Simulation summary

gas-phase reaction NH2Br → NHBr + H by PBE0-D3(BJ) -> d(N-H) to the leaving ligand in the reactant 1.016 Å, total bond order to the leaving ligand (Wiberg-Mayer analysis) 0.88, relaxed force constant of the bond that breaks 685 N/m, atoms-in-molecules (AIM) charge on the leaving ligand in the reactant 0.39 e, unrelaxed electronic dissociation energy 411 kJ mol⁻¹